Computed values

According to r2SCAN molecular dynamics, the recoil ejection of Mg from the surface of pristine MgO(100) (Mg atom 0.04 Å below the topmost atom, with 5 Mg-O bonds to the surface, 12.64 eV recoil along the outward surface normal, 1.41 nm² cell, 0 K, single trajectory) has a magnetic moment from the spin density inside the Mg's atomic spheres at a simulation time of 5.45 fs of 0.00 μ_B, a magnetic moment from the spin density inside the Mg's atomic spheres at a simulation time of 11.26 fs of 0.00 μ_B, a magnetic moment from the spin density inside the Mg's atomic spheres at a simulation time of 16.7 fs of 0.00 μ_B, a magnetic moment from the spin density inside the Mg's atomic spheres at a simulation time of 24.54 fs of 0.00 μ_B, a magnetic moment from the spin density inside the Mg's atomic spheres at a simulation time of 34.73 fs of 0.18 μ_B and a magnetic moment from the spin density inside the Mg's atomic spheres at a simulation time of 45.5 fs of 0.20 μ_B.